{"compound": "gas-phase dissociation Zr(vinyl)(NMe2)3 → Zr(vinyl)(NMe2)2 + NMe2", "method": "B2GP-PLYP-D3(BJ)//ωB97X-D3(BJ)", "remark": "not checked against measurements", "bond dissociation energy at 0 K [eV]": 3.90}
{"compound": "the gas-phase dissociation MoO2Cl2(AsH3) → MoO2Cl2 + AsH3", "method": "CCSD(T)//ωB97X-D3(BJ)", "remark": "not checked against measurements; some of this molecule's thresholds have a large triples correction", "bond dissociation energy at 0 K [eV]": 0.08}
{"compound": "gas-phase dissociation ScCl2(NEt2) → ScCl(NEt2) + Cl", "method": "CCSD(T)//ωB97X-D3(BJ)", "remark": "not checked against measurements", "bond dissociation energy at 0 K [eV]": 5.46}
{"compound": "gas-phase dissociation BMe3(OMe2) → BMe3 + Me2O", "method": "r²SCAN-D4//ωB97X-D3(BJ)", "remark": "not checked against measurements", "bond dissociation energy at 0 K [eV]": 0.15}
{"compound": "gas-phase dissociation AsH(NEtMe)2 → As(NEtMe)2 + H", "method": "r²SCAN-D4//ωB97X-D3(BJ)", "remark": "not checked against measurements", "bond dissociation energy at 0 K [eV]": 2.74}
{"compound": "gas-phase dissociation In(NH2)(NHtBu)2 → In(NHtBu)2 + NH2", "method": "ωB97M-V//ωB97X-D3(BJ)", "remark": "not checked against measurements", "bond dissociation energy at 0 K [eV]": 3.09}
{"compound": "gas-phase dissociation VH(NHMe)3 → VH(NHMe)2 + NHMe", "method": "ωB97M-V//ωB97X-D3(BJ)", "remark": "not checked against measurements; unsure, as CCSD(T) disagrees", "bond dissociation energy at 0 K [eV]": 3.00}
{"compound": "gas-phase dissociation ZrH(vinyl)3 → Zr(vinyl)3 + H", "method": "ωB97M-V//ωB97X-D3(BJ)", "remark": "not checked against measurements", "bond dissociation energy at 0 K [eV]": 3.01}